Simulation summary

compound, system, method, remark, quadrupole coupling C_Q of ²H [MHz], field-gradient asymmetry η
amorphous Ga-Zn oxide (Ga:Zn = 1:1), "H atom (neighbours Zn at 1.72 Å (which has 3 O), Zn at 1.83 Å (3 O), Ga at 2.08 Å (4 O); nearest O at 2.46 and 2.65 Å) at an O vacancy holding one H (charge +1; as H on metal; the missing O was bonded to 1 Ga and 3 Zn; nearest metals Zn at 1.9 Å, Zn at 1.9 Å, Ga at 2.0 Å, Zn at 2.4 Å and Zn at 3.7 Å)", HSE06 on r2SCAN geometries, "such values missed their lab check, which had only other elements; a learned potential made the glass", 0.054, 0.43
amorphous oxide of In and Ga in the atomic ratio 3:1, "H atom (neighbours In at 1.82 Å (which has 5 O), In at 1.94 Å (5 O); nearest O at 2.36 and 2.54 Å) at interstitial H (charge -1; as H on metal; nearest metals In at 1.8 Å, In at 1.9 Å, Ga at 2.8 Å, In at 3.1 Å and In at 3.4 Å)", HSE06 on r2SCAN geometries, "such values missed their lab check, which had only other elements; a learned potential made the glass; usually not the lowest form at this charge", 0.078, 0.05
amorphous oxide of In and Zn in the atomic ratio 1:1, "H atom (of a hydroxyl; nearest O at 0.974 and 2.14 Å; its O has Zn at 2.04 Å (which has 4 O), Zn at 2.12 Å (4 O), In at 2.36 Å (5 O)) at interstitial H (charge -1; as a hydroxyl; nearest metals Zn at 2.3 Å, Zn at 2.5 Å, In at 2.8 Å, Zn at 3.3 Å and In at 3.3 Å)", DFT-r2SCAN, "such values missed their lab check, which had only other elements; a learned potential made the glass; it may ionize in a larger cell; metals trap two of the electrons, and in HSE06 such forms are almost never as stable as charge +1", 0.279, 0.05
amorphous oxide of In and Ga in the atomic ratio 1:5, "H atom (of a hydroxyl; nearest O at 0.964 and 2.70 Å; its O has Ga at 1.98 Å (which has 6 O), In at 2.23 Å (7 O)) at interstitial H (charge -1; as a hydroxyl; nearest metals Ga at 2.6 Å, In at 2.7 Å, Ga at 2.8 Å, Ga at 3.1 Å and Ga at 3.2 Å)", DFT-r2SCAN, "such values missed their lab check, which had only other elements; a learned potential made the glass; metals trap two of the electrons, and in HSE06 such forms are almost never as stable as charge +1; includes a lasting rearrangement of the glass", 0.309, 0.05
amorphous In-Zn oxide (In:Zn = 1:3), "H atom (neighbours In at 1.75 Å (which has 4 O), Zn at 1.89 Å (4 O); nearest O at 2.25 and 2.69 Å) at an O vacancy holding two H (charge +2; as one H on metal and a hydroxyl; the missing O was bonded to 3 In and 1 Zn; nearest metals Zn at 1.7 Å, In at 2.0 Å, In at 2.6 Å, In at 3.0 Å and In at 3.6 Å)", LAK on r2SCAN geometries, "such values missed their lab check, which had only other elements; a learned potential made the glass", 0.070, 0.12
"In-Ga-Zn oxide (amorphous, 1:4:1 metal atomic ratio)", "H atom (of a hydroxyl; nearest O at 1.002 and 1.67 Å; its O has Ga at 1.89 Å (which has 5 O), Ga at 1.90 Å (4 O)) at interstitial H (charge -1; as a hydroxyl; nearest metals Ga at 2.3 Å, Ga at 2.4 Å, Ga at 2.6 Å, Ga at 2.7 Å and Ga at 2.8 Å)", LAK on r2SCAN geometries, "such values missed their lab check, which had only other elements; a learned potential made the glass; metals trap two of the electrons, and in HSE06 such forms are almost never as stable as charge +1; includes a lasting rearrangement of the glass", 0.184, 0.13
a-Ga2O3, "H atom (of a hydroxyl; nearest O at 0.985 and 1.76 Å; its O has Ga at 1.89 Å (which has 4 O), Ga at 2.05 Å (5 O)) at interstitial H (charge -1; as a hydroxyl; nearest metals Ga at 2.3 Å, Ga at 2.3 Å, Ga at 2.4 Å, Ga at 2.5 Å and Ga at 2.9 Å)", DFT-r2SCAN, "such values missed their lab check, which had only other elements; a learned potential made the glass; metals trap two of the electrons; includes a lasting rearrangement of the glass", 0.223, 0.12
amorphous oxide of In and Zn in the atomic ratio 5:1, "H atom (of a hydroxyl; nearest O at 0.970 and 2.86 Å; its O has In at 2.17 Å (which has 5 O), In at 2.30 Å (5 O), In at 2.36 Å (5 O)) at two interstitial H from a split H2 (charge 0; as one H on metal and a hydroxyl; the metals nearest to either H are In at 1.8 Å, Zn at 2.3 Å, Zn at 2.4 Å, In at 2.8 Å and In at 2.8 Å)", LAK on r2SCAN geometries, "such values missed their lab check, which had only other elements; a learned potential made the glass", 0.291, 0.00